Calculated properties

| Crystal | Symmetry | System | Method | min. E_g^dir (G0W0, r2SCAN start) [eV] | Difference between the direct and fundamental band gaps (G0W0 from r2SCAN) [eV] | experiment |
|---|---|---|---|---|---|---|
| WY₂Ca₄O₈F₄ | P1̄, #2 | start: r²SCAN | G0W0@r2SCAN | 5.79 | 0.04 | - |
| MgB₁₆N₁₆ | R3m, #160 | start: r²SCAN | G0W0@r2SCAN | 4.69 | 1.38 | - |
| MoV₂O₈ | Cmm2, #35 | start: r²SCAN | G0W0@r2SCAN | 2.63 | 0.44 | - |
| Hg3Ti5Br10 | Cm | start: r²SCAN | G0W0@r2SCAN | 1.04 | 0.03 | - |
| Sc₂S₃ | Fddd, #70 | - | G0W0@r2SCAN | 2.53 | 0.03 | band gap 2.78 eV |
| GaYCaSe₄ | Pnma, #62 | start: r²SCAN | G0W0@r2SCAN | 3.61 | 0.18 | - |
| Ba2Cd3O5 | C2/m | start: r²SCAN | G0W0@r2SCAN | 2.58 | 0.60 | - |
| Ba₂Sc₂B₄O₁₁ | P1̄, #2 | start: r²SCAN | G0W0@r2SCAN | 7.69 | 0.07 | - |
| layered α-AlLiO₂ | - | start: r²SCAN | G0W0@r2SCAN | 10.21 | 0.11 | - |
| wurtz-stannite CdLi₂GeO₄ | - | start: r²SCAN | G0W0@r2SCAN | 5.24 | 0.18 | - |
| PtY₆Cl₁₀ | P1̄, #2 | start: r²SCAN | G0W0@r2SCAN | 1.59 | 0.14 | - |
| RhAgS₂ | R3̄m, #166 | start: r²SCAN | G0W0@r2SCAN | 1.63 | 0.30 | - |
| AlLi₂CsO₃ | Ama2, #40 | - | G0W0@r2SCAN | 6.75 | 0.00 | - |
| Sr3GeO | Pnma | start: r²SCAN | G0W0@r2SCAN | 1.05 | 0.00 | - |
| M'-TaLuO₄ | P2/c, #13 | - | G0W0@r2SCAN | 6.71 | 0.35 | - |
| CaSrSi | Pnma, #62 | start: r²SCAN | G0W0@r2SCAN | 1.00 | 0.02 | - |